Computed values

Q: What does HSE06 on r2SCAN geometries give for an O atom (bonded to 1 In, 1 Ga and 1 Zn; 3.10 Å from the defect) at an O vacancy holding one H (charge -1; as H on metal; the missing O was bonded to 2 In and 2 Zn; nearest metals Zn at 1.8 Å, Zn at 2.0 Å, In at 2.1 Å, In at 2.6 Å and Zn at 3.8 Å) in amorphous InGaZnO4 (remark: such values missed their lab check; a learned potential made the glass; it may ionize in a larger cell; metals trap two of the electrons, and in HSE06 such forms are almost never as stable as charge +1)?
A: The oxygen-17 quadrupolar coupling C_Q is 6.20 MHz.

Task: estimate the LAK on r2SCAN geometries result for an O atom (neighbours Zn at 1.89 Å (which has 4 O), Ga at 1.90 Å (5 O), Ga at 1.99 Å (3 O); 3.13 Å from the defect) at an O vacancy holding one H (charge -1; as H on metal; the missing O was bonded to 2 Ga and 1 Zn; nearest metals Ga at 1.5 Å, Ga at 1.6 Å, Zn at 2.0 Å, Ga at 3.5 Å and Zn at 3.5 Å) in amorphous In-Ga-Zn oxide (In:Ga:Zn = 1:3:2) (remark: such values missed their lab check; a learned potential made the glass; metals trap two of the electrons, and in HSE06 such forms are almost never as stable as charge +1).
Answer: oxygen-17 quadrupolar coupling C_Q 4.28 MHz and asymmetry ηQ of the quadrupole coupling tensor 0.64